With r2SCAN on HSE06 geometries, we obtain for O at the N position next to a B monovacancy in zincblende BN (charge 0, spin 1, about C3v symmetry, nucleus: O with 3 B at 1.53 Å, part of the defect, 2.8 Å from the atom with the most spin) (remark: in a test radical the isotropic part was over 25% off the all-electron value) an isotropic hyperfine interaction with the oxygen-17 nucleus of 2.84 MHz and a ¹⁷O dipolar hyperfine coupling T (A∥ = a_iso + 2T) of 0.06 MHz.
With HSE06 on r2SCAN geometries, we obtain for In-substituted ZnSe (F-43m, Zn-site dopant fraction 6.25%, dopant concentration 1.4×10²¹ cm⁻³) (periodic neutral impurities, r2SCAN lattice of the undoped host, spin-orbit coupling neglected) (remark: not checked against measurements; its carriers are neither clearly free nor bound) a mean energy of the majority-spin In s level in the conduction band (above the valence band edge) of 2.46 eV, a bottom of the majority-spin In s level in the conduction band (above the valence band edge) of 2.33 eV, a top of the majority-spin In s level in the conduction band (above the valence band edge) of 2.50 eV, a filling of the majority-spin In s level in the conduction band of 100 % and a share on In of the majority-spin In s level in the conduction band of 40 %.